Calculated properties

AgCuCrF6 in C2/c, (110) surface, ending in Cu (out of CuCrF) over 2 F (out of 3 F), F (out of 3 F), CrF (out of CuCrF) and F; r2SCAN+U; local moment on the copper atoms nearest the surface: 0.60 μ_B; local moment on the chromium atoms nearest the surface: 2.38 μ_B
(001) GdO2 surface in C2/m, #12, O termination above Gd; r²SCAN; local moment on the gadolinium atoms nearest the surface: 6.86 μ_B
(111) Na2Ir(OH)6 surface in P-1, #2, 3 H termination above 3 O; r2SCAN+rVV10; local moment on the iridium atoms nearest the surface: 0.49 μ_B
(11-1) BaCrF6 surface in C2/m, #12, 2 F termination above BaCrF2; r2SCAN+U; local moment on the chromium atoms nearest the surface: 1.60 μ_B
(110) Sr2Ru3O8 surface in C2/m, #12, O termination above O and Sr; r²SCAN; local moment on the ruthenium atoms nearest the surface: 0.01 μ_B
AuSb2F12 in P-1, (100) surface, ending in F over 2 F; r2SCAN+rVV10; local moment on the gold atoms nearest the surface: 0.61 μ_B
(001) brownmillerite Ca2MnFeO5 surface, 2 O termination above O; r2SCAN+U; local moment on the iron atoms nearest the surface: 3.57 μ_B; local moment on the manganese atoms nearest the surface: 3.08 μ_B
VO2(M1) in P21/c, #14, (001) face, 2 O termination above V; r²SCAN; local moment on the vanadium atoms nearest the surface: 0.39 μ_B
D019 Mn3Ga in P63/mmc, (10-10) surface, ending in MnGa over 2 Mn; r²SCAN; local moment on the manganese atoms nearest the surface: 4.11 μ_B
(110) B2 TaRu surface, TaRu termination above TaRu; r²SCAN; local moment on the ruthenium atoms nearest the surface: 0.00 μ_B
(111) L21 Co2NbGa surface, a half layer of Ga termination above Co; r²SCAN; local moment on the cobalt atoms nearest the surface: 1.30 μ_B
(100) FeCr2S4 surface in C2/m, #12, Cr termination above 2 S; r²SCAN; local moment on the chromium atoms nearest the surface: 2.69 μ_B; local moment on the iron atoms nearest the surface: 3.43 μ_B
(010) DyCrB4 surface in Pbam, #55, 2 B termination above Dy; r²SCAN (remark: 4f moments left out); local moment on the chromium atoms nearest the surface: 1.41 μ_B
(100) Sc3CoIn2 surface in P4/mmm, #123, a half layer of Sc termination above CoIn2; r²SCAN; local moment on the cobalt atoms nearest the surface: 0.93 μ_B
(011) FeB2O4 surface in P-1, #2, B termination above 2 O; r2SCAN+U; local moment on the iron atoms nearest the surface: 3.45 μ_B
(0001) Ba4Ir2O9 surface in P-3m1, #164, a half layer of Ba termination above BaO3; r²SCAN; local moment on the iridium atoms nearest the surface: 0.76 μ_B
(100) β-CoSO4 surface, O termination above S and 3 O; r2SCAN+U; local moment on the cobalt atoms nearest the surface: 2.53 μ_B
(010) Ba2Cu(OH)6 surface in P21/c, #14, H termination above a half layer of O4H2 and BaH; r²SCAN; local moment on the copper atoms nearest the surface: 0.67 μ_B
Mn3AlC in Pm-3m, (110) surface, ending in half a plane of Mn over MnAlC; r²SCAN; local moment on the manganese atoms nearest the surface: 3.53 μ_B
V2Te9 in C2/c, (11-1) surface, ending in Te over Te and Te; r2SCAN+rVV10; local moment on the vanadium atoms nearest the surface: 1.48 μ_B
(11-20) CsMnI3 surface in P63/mmc, #194, a half layer of CsMnI termination above 2 I; r2SCAN+U+rVV10; local moment on the manganese atoms nearest the surface: 4.46 μ_B
CaV3O8 in C2/m, (101) surface, ending in O over O and 2 O; r2SCAN+U; local moment on the vanadium atoms nearest the surface: 0.03 μ_B
(110) FeCr2Se4 surface in C2/m, #12, Se termination above Cr; r²SCAN; local moment on the chromium atoms nearest the surface: 2.97 μ_B; local moment on the iron atoms nearest the surface: 3.37 μ_B
(010) MnTaO4 surface in P2/c, #13, 2 O termination above Mn; r2SCAN+U; local moment on the manganese atoms nearest the surface: 3.26 μ_B